Calculated properties

CoNi3(110) surface [P4/mmm], slab thickness = 3.5 Å / r2SCAN / net magnetic moment μ 1.03 Bohr magnetons per atom
Ti2In3 [P4/m], Zr-on-Ti substitution, site fraction 1/12 / PBEsol / ΔE_sub -0.43 eV
B4 MgSe, neutral Mg-site vacancy, simulation box of 36 atoms / r2SCAN / net spin magnetic moment per cell 2 μ_B / highest spin magnetic moment among all atomic sites 0.259 μ_B
HfMoGe [P31m], neutral Hf-on-Mo antisite, 27-atom cell / r2SCAN / avg. 1NN radial relaxation around the defect (+ outward, − inward) 0.051 Å / maximum change in position of a host atom 0.127 Å
Ba2IrO6 [P6_3mc], neutral Ba-site vacancy (site 1 of 2), simulation box of 54 atoms / r2SCAN / density of electronic states g(E) within roughly 0.4 eV on either side of the Fermi level 0.584 states/eV per atom
Cr2B [I4/mcm], Cl-on-B substitution, 25% Cl-doped / r2SCAN (remark: doubtful) / relative change in volume per atom 5.283 %
HfIrGe [P6_3mc] / PBEsol / density of electronic states g(E) within roughly 0.4 eV on either side of the Fermi level 0.590 states/eV per atom
Ag3Br2Cl2 [P-1] / BEEF-vdW / density of electronic states g(E) within roughly 0.4 eV on either side of the Fermi level 0.433 states/eV per atom
2H-YCuO2 [P6_3/mmc] / HSE06 / calculated maximum gap around the Fermi energy 3.944 eV / calculated ε(lowest unoccupied) − ε(highest occupied) 3.944 eV [measured: YCuO2 (phase not stated): optical gap = 3.5 eV]
Ca2Zr3O8(100) surface [C2/m], slab thickness = 15.7 Å / rigid-ion Morse (force field) / γ_surf 0.70 J m⁻²
ordered In0.375Ga0.25Al0.375As [P222], neutral As antisite on the Al site (site 2 of 2), 32-site supercell, all Δμ = 0 relative to the elemental phases / HSE06 (remark: doubtful: it includes the strain energy of another functional's geometry) / formation energy 2.77 eV
GaAsO4(110) surface [C222_1], slab thickness = 5.0 Å / LAK (remark: doubtful: it includes the strain energy of another functional's geometry) / γ_surf 0.62 J m⁻²
CaMg5Ga2 [Immm] / BEEF-vdW (remark: doubtful: it includes the strain energy of another functional's geometry) / formation enthalpy -0.17 eV/atom
VAlO3 [P2_1/m] / PBEsol (remark: not the ground state) / G_Hill 67.00 GPa / aggregate Young's modulus Y (VRH) 171.7 GPa / highest spin magnetic moment among all atomic sites 1.623 μ_B / VRH Poisson's ratio 0.281 / polycrystalline P-wave velocity 7.494 km s⁻¹ / S-wave velocity of the polycrystalline material 4.136 km s⁻¹
Fe2Pt(001) surface [I4_1/amd], slab thickness = 16.9 Å / r2SCAN / net magnetic moment μ 2.18 Bohr magnetons per atom
Ta2AlO6(100) surface [P4_2/mnm], slab thickness = 4.6 Å / MACE-MPA-0 (machine-learned potential) / γ_surf 1.06 J m⁻²
Hf4InC2Sb(11-20) surface [P-6m2], slab thickness = 8.3 Å / r2SCAN / γ_surf 1.99 J m⁻²
La2Cu2O5 [Pbam], Lu substituting for La, 1 in 8 / PET-OMat-S (machine-learned potential) / ΔE_sub 0.05 eV
FePt3Ni4(010) surface [Immm], slab thickness = 5.6 Å / SevenNet-0 (machine-learned potential) / γ_surf 1.87 J m⁻²
CaNi2In2(010) surface [C2/m], slab thickness = 8.0 Å / HSE06 / workfunction 3.77 eV
Ta2WPt [Ama2] / PBEsol / volume per atom 16.5 Å³ per atom
Mg2CuAl(110) surface [P4mm], slab thickness = 6.4 Å / HSE06 / workfunction 3.92 eV
Si [P2_1/m] / N12-SX / calculated minimum direct band gap 0.876 eV [measured: Si (phase not stated): smallest direct gap = 3.4 eV (4 K)]
TaIrCo6 [P4/mmm], neutral Ta antisite on the Ir site, simulation box of 32 atoms / r2SCAN+rVV10 / density of electronic states g(E) within roughly 0.4 eV on either side of the Fermi level 0.787 states/eV per atom / spin polarization near the Fermi level -54.90 % / net spin magnetic moment per cell 30.55 μ_B / highest spin magnetic moment among all atomic sites 1.661 μ_B
Mg14NbBi [P-6m2], neutral Mg vacancy (next to 10 Mg and 2 Nb), 48-atom cell, from the pure elements / PET-OMat-S (machine-learned potential) / formation energy 1.43 eV
ordered MoS1.5Te0.5 [P2/m], 2D sheet, 3 layers thick / rVV10 / energy of cleavage 0.49 J m⁻²
TaWMo2, slab cut parallel to the (010) plane, around 9 Å in thickness, indices relative to the ordered structure's axes, outermost Mo exchanged for Nb / rMS-RPBEl / workfunction 4.52 eV
Ge3Te4 [R-3m], Pb substituting for Ge (site 1 of 2), 1 in 12 / r2SCAN+rVV10 / mean dopant–neighbour distance over the 6 closest atoms 3.048 Å
CoGaSn [F-43m], Pb substituting for Ga, 1 in 8 / r2SCAN / unit-cell edge length a 5.931 Å / mean dopant–neighbour distance over the 4 closest atoms 2.625 Å / relative change in volume per atom 2.768 %
Ba2NiO4 [I4/mmm] / r2SCAN / unit-cell edge length a 3.945 Å / cell parameter along the c axis 13.04 Å
Au5Cu2(001) surface [C2/c], slab thickness = 3.6 Å / r2SCAN / density of electronic states g(E) within roughly 0.2 eV on either side of the Fermi level 0.355 states/eV per atom
Rb2AgCuBr4Cl2 [I4/mmm], S substituting for Cl, 1 in 8 / PBEsol / unit-cell edge length a 7.386 Å / cell parameter along the c axis 9.888 Å / mean dopant–neighbour distance over the 2 closest atoms 2.334 Å / relative change in volume per atom -1.236 %